amorphous SiO2 with 4.1 OH per nm², reaction O-H* + O-SiHCl2* → (O)2SiHCl* + HCl (later ligand exchange; following O-H* + SiHCl3 → O-SiHCl2* + HCl; the grafted Si is bonded to one O of the surface), 1.45 nm² cell by transition-state theory on ωB97M-V//r²SCAN+rVV10 (remark: r2SCAN+rVV10 missed its lab check on barriers; one patch of a glass that a learned potential made) -> log10[k(100 °C)/s⁻¹] -2.9, log10[k(200 °C)/s⁻¹] 0.1, log10[k(300 °C)/s⁻¹] 2.1, log10[k(400 °C)/s⁻¹] 3.5
H-covered Si(001)-2×1, reaction Ge2H6(g) + H* → GeH3* + GeH4(g) (exchange with a surface group; the molecule's Ge atom gives one of its own H atoms to the leaving group, and takes the surface's) at a surface Ge atom next to Ge, cell cross-section 2.36 nm² parallel to the surface by transition-state theory on r²SCAN+rVV10 (remark: not checked against measurements) -> log₁₀ of the first-order rate constant for reaction from the adsorbed state, in s⁻¹, at 800 °C 6.5
hydrogen-passivated silicon (110) surface, reaction GeCl4(g) + H* → GeCl3* + HCl(g) (exchange with a surface group; the two bonds swap partners) at a surface Si atom, calculated in a cell of 1.25 square nanometers by transition-state theory on rev-vdW-DF2//r²SCAN+rVV10 (remark: not checked against measurements) -> log10 of the first-order rate constant in s⁻¹ for barrier crossing from the adsorbed state at 800 °C 3.4